crystal  symmetry  theory  work function [eV]
Rh2FeSn(111)  Fm-3m  r2SCAN  4.05